Q: What does PET-OMat-S (machine-learned potential) give for HgAg2SeI2 (Cmc21, orthorhombic)?
A: The G$_{H}$ is 5.45 GPa, the VRH Young's modulus is 14.72 GPa, the largest normal-mode wavenumber at the simulation cell's Brillouin-zone center is 220.8 cm⁻¹, the Poisson's ratio (Voigt–Reuss–Hill average) is 0.351, the speed of sound (longitudinal, polycrystalline) is 1.992 km/s and the transverse acoustic velocity v$_{T}$ in polycrystalline form is 0.953 km/s.

Q: What does PBEsol give for TiVCoAl (F-43m)?
A: The G$_{H}$ is 95.05 GPa, the VRH Young's modulus is 239.2 GPa, the single-crystal elastic constant C11 is 272.9 GPa, the single-crystal elastic constant C12 is 110.9 GPa, the single-crystal elastic constant C44 is 105.8 GPa and the maximum spin magnetic moment on a single atom is 2.110 Bohr magnetons.

Task: estimate the MACE-MPA-0 (machine-learned potential) result for Hf$_{3}$Nb$_{3}$CoSb$_{2}$ (#189).
Answer: G$_{H}$ 55.07 GPa, VRH Young's modulus 148.8 GPa, single-crystal elastic constant C11 217.6 GPa, single-crystal elastic constant C12 136.4 GPa, single-crystal elastic constant C13 134.3 GPa and single-crystal elastic constant C33 250.4 GPa

Task: estimate the MACE-MPA-0 (machine-learned potential) result for Mn2FeB2 (P4/mbm).
Answer: G$_{H}$ 174.6 GPa, VRH Young's modulus 413.9 GPa, single-crystal elastic constant C11 447.2 GPa, single-crystal elastic constant C12 116.5 GPa, single-crystal elastic constant C13 143.5 GPa and single-crystal elastic constant C33 297.4 GPa

Q: What does PET-OMat-S+D3(BJ) (machine-learned potential) give for ZrPdGe (#62)?
A: The G$_{H}$ is 78.30 GPa, the VRH Young's modulus is 201.6 GPa, the Poisson's ratio (Voigt–Reuss–Hill average) is 0.287, the speed of sound (longitudinal, polycrystalline) is 5.426 km/s, the transverse acoustic velocity v$_{T}$ in polycrystalline form is 2.964 km/s and the Debye temperature from elastic wave velocities is 384.4 K.

Q: What does MACE-MPA-0 (machine-learned potential) give for Ta$_{4}$Nb$_{3}$N$_{7}$ (#187)?
A: The G$_{H}$ is 173.3 GPa, the VRH Young's modulus is 454.6 GPa, the single-crystal elastic constant C11 is 672.6 GPa, the single-crystal elastic constant C12 is 278.7 GPa, the single-crystal elastic constant C13 is 232.7 GPa and the single-crystal elastic constant C33 is 788.0 GPa.

Task: estimate the PET-OMat-S+D3(BJ) (machine-learned potential) result for ScNbPt$_{2}$Sn$_{2}$ (#31).
Answer: G$_{H}$ 57.60 GPa, VRH Young's modulus 151.9 GPa, Poisson's ratio (Voigt–Reuss–Hill average) 0.319, speed of sound (longitudinal, polycrystalline) 4.594 km/s, transverse acoustic velocity v$_{T}$ in polycrystalline form 2.369 km/s and Debye temperature from elastic wave velocities 287.9 K

Task: estimate the SevenNet-0 (machine-learned potential) result for Sm$_{6}$O$_{6}$TeS$_{2}$ (#162).
Answer: G$_{H}$ 46.90 GPa, VRH Young's modulus 121.1 GPa, largest normal-mode wavenumber at the simulation cell's Brillouin-zone center 432.5 cm⁻¹, Poisson's ratio (Voigt–Reuss–Hill average) 0.291, speed of sound (longitudinal, polycrystalline) 4.777 km/s and transverse acoustic velocity v$_{T}$ in polycrystalline form 2.593 km/s

Q: What does SevenNet-l3i5 (machine-learned potential) give for Zr$_{2}$PtNi (#31)?
A: The G$_{H}$ is 24.34 GPa, the VRH Young's modulus is 69.30 GPa, the largest normal-mode wavenumber at the simulation cell's Brillouin-zone center is 209.5 cm⁻¹, the Poisson's ratio (Voigt–Reuss–Hill average) is 0.423, the speed of sound (longitudinal, polycrystalline) is 4.298 km/s and the transverse acoustic velocity v$_{T}$ in polycrystalline form is 1.565 km/s.

Task: estimate the PET-OMat-S (machine-learned potential) result for AgCuAu$_{2}$Sn$_{2}$ (#71).
Answer: G$_{H}$ 23.11 GPa, VRH Young's modulus 63.40 GPa, Poisson's ratio (Voigt–Reuss–Hill average) 0.372, speed of sound (longitudinal, polycrystalline) 3.182 km/s, transverse acoustic velocity v$_{T}$ in polycrystalline form 1.436 km/s and Debye temperature from elastic wave velocities 178.1 K

Task: estimate the MACE-MPA-0 (machine-learned potential) result for Ir$_{3}$Co$_{11}$ (#187).
Answer: G$_{H}$ 114.7 GPa, VRH Young's modulus 296.9 GPa, single-crystal elastic constant C11 447.7 GPa, single-crystal elastic constant C12 183.1 GPa, single-crystal elastic constant C13 130.1 GPa and single-crystal elastic constant C33 397.0 GPa

Task: estimate the MACE-MPA-0 (machine-learned potential) result for Ni$_{2}$CuAl (#139).
Answer: G$_{H}$ 70.49 GPa, VRH Young's modulus 184.9 GPa, single-crystal elastic constant C11 230.5 GPa, single-crystal elastic constant C12 102.2 GPa, single-crystal elastic constant C13 151.8 GPa and single-crystal elastic constant C33 204.3 GPa

Q: What does MEAM (force field) give for V$_{2}$Ni$_{3}$ (#63)?
A: The G$_{H}$ is 94.88 GPa, the VRH Young's modulus is 246.6 GPa, the Poisson's ratio (Voigt–Reuss–Hill average) is 0.300, the speed of sound (longitudinal, polycrystalline) is 6.689 km/s, the transverse acoustic velocity v$_{T}$ in polycrystalline form is 3.578 km/s and the Debye temperature from elastic wave velocities is 513.3 K.

Q: What does PBEsol give for SnGe$_{2}$Se$_{2}$Te (#156)?
A: The G$_{H}$ is 28.61 GPa, the VRH Young's modulus is 71.09 GPa, the single-crystal elastic constant C11 is 102.6 GPa and the single-crystal elastic constant C12 is 22.99 GPa.

Q: What does PBEsol give for Cs$_{2}$MgSi (#63)?
A: The G$_{H}$ is 5.78 GPa, the VRH Young's modulus is 15.13 GPa, the Poisson's ratio (Voigt–Reuss–Hill average) is 0.310, the speed of sound (longitudinal, polycrystalline) is 2.526 km/s, the transverse acoustic velocity v$_{T}$ in polycrystalline form is 1.326 km/s and the Debye temperature from elastic wave velocities is 128.9 K.

Task: estimate the MACE-MPA-0 (machine-learned potential) result for RuCs2Cl4Br2 (I4/mmm, tetragonal).
Answer: G$_{H}$ 4.24 GPa, VRH Young's modulus 10.90 GPa, single-crystal elastic constant C11 16.21 GPa, single-crystal elastic constant C12 5.54 GPa, single-crystal elastic constant C13 5.17 GPa and single-crystal elastic constant C33 12.35 GPa

Q: What does LDA give for B3N2As (R32)?
A: The G$_{H}$ is 37.52 GPa, the VRH Young's modulus is 91.94 GPa, the single-crystal elastic constant C11 is 334.4 GPa and the single-crystal elastic constant C12 is 47.28 GPa.

Task: estimate the PET-OMAD-S (machine-learned potential) result for ScAgGa (#187).
Answer: G$_{H}$ 46.48 GPa, VRH Young's modulus 119.0 GPa, single-crystal elastic constant C11 183.8 GPa, single-crystal elastic constant C12 73.16 GPa, single-crystal elastic constant C13 50.36 GPa and single-crystal elastic constant C33 120.5 GPa

Q: What does r²SCAN give for Ca$_{2}$AuP (#8)?
A: The G$_{H}$ is 19.28 GPa, the VRH Young's modulus is 49.90 GPa, the Poisson's ratio (Voigt–Reuss–Hill average) is 0.294, the speed of sound (longitudinal, polycrystalline) is 3.733 km/s, the transverse acoustic velocity v$_{T}$ in polycrystalline form is 2.017 km/s and the Debye temperature from elastic wave velocities is 223.4 K.

Q: What does EAM (force field) give for Fe$_{4}$Pd$_{2}$Pt$_{3}$ (#42)?
A: The G$_{H}$ is 61.08 GPa, the VRH Young's modulus is 167.1 GPa, the largest normal-mode wavenumber at the simulation cell's Brillouin-zone center is 271.7 cm⁻¹, the Poisson's ratio (Voigt–Reuss–Hill average) is 0.368, the speed of sound (longitudinal, polycrystalline) is 4.504 km/s and the transverse acoustic velocity v$_{T}$ in polycrystalline form is 2.058 km/s.

Task: estimate the MACE-MPA-0 (machine-learned potential) result for La$_{3}$ZnCd$_{2}$Ga$_{9}$ (#22).
Answer: G$_{H}$ 33.31 GPa, VRH Young's modulus 85.32 GPa, largest normal-mode wavenumber at the simulation cell's Brillouin-zone center 234.9 cm⁻¹, formation energy referenced to the I$\bar{4}$m2 phases of LaZnGa$_{3}$ and LaCdGa$_{3}$ 1.236 meV/atom, Poisson's ratio (Voigt–Reuss–Hill average) 0.281 and speed of sound (longitudinal, polycrystalline) 3.972 km/s

Task: estimate the PBEsol result for K$_{4}$CdP$_{2}$ (#166).
Answer: G$_{H}$ 8.73 GPa, VRH Young's modulus 22.49 GPa, single-crystal elastic constant C11 31.47 GPa, single-crystal elastic constant C12 10.58 GPa, single-crystal elastic constant C13 8.37 GPa and single-crystal elastic constant C33 42.70 GPa

Task: estimate the PET-OMAD-S (machine-learned potential) result for Mg$_{6}$Ir$_{2}$Rh (#164).
Answer: G$_{H}$ 45.66 GPa, VRH Young's modulus 117.2 GPa, single-crystal elastic constant C11 174.4 GPa, single-crystal elastic constant C12 72.85 GPa, single-crystal elastic constant C13 38.92 GPa and single-crystal elastic constant C33 166.1 GPa

Q: What does MACE-MPA-0 (machine-learned potential) give for ordered BaCu$_{2}$Te$_{0.75}$Se$_{1.25}$ (#6)?
A: The G$_{H}$ is 20.93 GPa, the VRH Young's modulus is 54.98 GPa, the largest normal-mode wavenumber at the simulation cell's Brillouin-zone center is 178.7 cm⁻¹, the formation energy referenced to the Pnma phases of BaCu$_{2}$Te$_{2}$ and BaCu$_{2}$Se$_{2}$ is 14.06 meV/atom, the Poisson's ratio (Voigt–Reuss–Hill average) is 0.313 and the speed of sound (longitudinal, polycrystalline) is 3.489 km/s.